Within r2SCAN, monoclinic PdP4 [P2_1/c] is found to have an elastic constant (C44) of 48.7 GPa, an elastic constant (C55) of 51.1 GPa, an elastic constant (C66) of 27.1 GPa, an elastic constant (C15) of -13.6 GPa, an elastic constant (C25) of -4.8 GPa and an elastic constant (C35) of -19.4 GPa.